compound; space group; system; method; remark; result
SiHN(C(CH3)(NCH3))(CH3) adsorbed on Ni/Si-terminated NiSi(111); -; -; rev-vdW-DF2; the surface itself rearranges; "length of the N–Si bond in the adsorbed state 1.91 Å; length of the Si–H bond in the adsorbed state 1.50 Å"
the gas-phase reaction PH2(tBu) → PH3 + Me2C=CH2; -; -; transition-state theory on CCSD(T)//PBE0-D3(BJ); not checked against measurements; "log10 k∞ (s⁻¹) at 200 °C -16.5; log10 k∞ (s⁻¹) at 300 °C -11.2; log10 k∞ (s⁻¹) at 400 °C -7.4"
otherwise hydrogen-terminated Si(110) surface; -; band of the bend of SiH bonded to three Si (4 modes per cell) at the reacting site before the step Si2H5* → SiH* + SiH4(g) (at two bonded surface atoms (Si-Si2H5 and Si-H)), lateral cell size 1.3 nm²; rev-vdW-DF2; not checked against measurements; integrated IR absorption intensity per cell, polarised along the surface normal 2.6 km/mol
cleavage of the SiF3–H bond in gas-phase SiHF3; -; -; PBE0-D3(BJ)//ωB97X-D3(BJ); not checked against measurements; bond dissociation energy D_0 4.04 eV
Cu; Fm-3m; cleavage along a (111) plane doped with Li at Cu sites, Li coverage 4.52 atoms nm⁻² or 1 per 4 primitive 1×1 cells, no net cell charge, cleavage through a 2.06 Å interlayer gap; RPBE on rescaled r2SCAN geometries; not checked against measurements; relaxed cleavage energy (sum over both faces) 2.09 J m⁻²
gas-phase oxidative addition IrCp(CO) + H2 → IrH2Cp(CO); -; -; r2SCAN-D4//ωB97X-D3(BJ); "the same calculation in ωB97M-V missed its lab check on transition metals' reaction enthalpies; strong spin-orbit coupling is left out"; ΔH of reaction at 298 K -240.6 kJ mol⁻¹
aqueous conversion of [Si(C2O4)2(OH)(H2O)]⁻ (octahedral, singlet, ligand bound by 4 carboxyl O) to [Si(C2O4)2(OH)]⁻ (trigonal bipyramidal, singlet, ligand bound by 4 carboxyl O); -; "balanced by liquid water; ligand, in any protonation state: oxalate"; ωB97M-V/SMD//B3LYP-D4 with 12 explicit outer waters and a learned potential's vibrations; "not checked against measurements; unsure by about 10 kJ/mol"; Gibbs energy change under standard-state conditions at 25 °C 18.0 kJ mol⁻¹
3C-SiC (F-43m) with Sb on 1.56% of the Si sites (7.6×10²⁰ cm⁻³); -; periodic array of neutral dopants, at the undoped r2SCAN lattice, no spin-orbit coupling; LAK on r2SCAN geometries; the same calculation in HSE06 missed its lab check; "calculated shift in band-gap energy when the undoped host is given as many electrons, balanced by a uniform positive background charge -0.025 eV; Drude effective mass of the pure host with as many conduction electrons on a homogeneous positive background 0.350 m₀; unscreened ħω_p (undoped host, same electron count, jellium background) 1.72 eV"
non-crystalline Ga-Zn oxide of metal composition Ga:Zn = 1:2; -; "Zn atom (bonded to 4 O; 4.00 Å from the defect) at an O vacancy holding two H (charge 0; as two H on metals; the missing O was bonded to 2 Ga and 1 Zn; nearest metals Ga at 1.8 Å, Zn at 2.0 Å, Zn at 2.5 Å, Zn at 2.6 Å and Zn at 3.5 Å)"; r²SCAN; "not checked against measurements; a learned potential made the glass; includes a lasting rearrangement of the glass; with the core hole its sign may differ"; "Zn 1s XPS binding energy shift (initial-state approximation) referenced to the mean of all Zn sites in the defect-free film -0.36 eV; initial-state zinc 1s core-electron binding energy minus that of the same atom without the defect -0.64 eV"
MgO; Fm-3m; Zn on Mg's site, neutral, 1e20 defects/cm³; r2SCAN + T-matrix and Boltzmann transport; this method missed its lab check; "lattice thermal conductivity (T = 300 K, boundary mean free path Λb = 20 nm) 18.2 W/m·K; lattice thermal conductivity (T = 300 K, boundary mean free path Λb = 100 nm) 28.5 W/m·K; lattice thermal conductivity (T = 300 K, boundary mean free path Λb = 1000 nm) 37.7 W/m·K"
tetragonal (P42/nmc) ZrO2 with Ce on 6.25% of the cation sites; -; clamped to the polar phase's (001) plane at 0% biaxial strain, in its own lowest orientation, one quasi-random Zr30Ce2O64 cell; LDA; the same calculation in r2SCAN+rVV10 missed its lab check; energy above the polar Pca2_1 film 9.4 meV per formula unit
TaC; Fm-3m; zinc diffusing by the vacancy mechanism, C-site species + V_C pair, chemical-potential range cut off by elemental precipitation or spontaneous vacancies, stability against other compounds not imposed; RPBE on r2SCAN geometries; "the same calculation in r2SCAN missed its lab check; diffusion in real samples may be far faster"; "Ta-rich activation energy for diffusion via equilibrium vacancies 2.86 eV; C-rich activation energy for diffusion via equilibrium vacancies 3.27 eV"
single Li atom on freestanding monolayer 1H-MoTe2 with a V_Mo defect; -; at its most stable site; r2SCAN+rVV10; -; "out-of-plane distance from the center plane of the sheet 0.00 Å; QB(Li) 0.86 e; m_Hirshfeld(Li) 0.05 μB; total magnetic moment 5 μB; d_min(Li–Te) 2.76 Å"
gas-phase reaction Mo(iPr-amd)3 → Mo(iPr-amd)2 + iPr-amd; -; iPr-amd: N,N'-diisopropylacetamidinato; PBE0-D3(BJ); -; "d_min(Mo-N) to the leaving ligand in the reactant 2.177 Å; maximum Mo-N distance to the leaving ligand in the reactant 2.185 Å; total bond order to the leaving ligand (Wiberg-Mayer analysis) 0.89; atoms-in-molecules (AIM) charge on the leaving ligand in the reactant -0.62 e; electronic dissociation energy to unrelaxed fragments 517 kJ mol⁻¹"
amorphous HfO2 with 6.7 OH per nm², after replacing 1.7 OH per nm² by F; -; reaction OH(surface) + 1/2 F2(g) → F(surface) + 1/2 O2(g) + 1/2 H2(g), 1.20 nm² cell; RPBE//r2SCAN+rVV10; "not checked against measurements; one patch of a glass that a learned potential made"; mean reaction energy between zero coverage and this coverage -1.03 eV
CrO2I⁻ + I dissociation channel of electron attachment to an isolated CrO2I2 molecule; -; -; CCSD(T)//ωB97X-D3(BJ); "not checked against measurements; some of this molecule's thresholds have a large triples correction"; 0 K thermochemical limit for the reaction -1.34 eV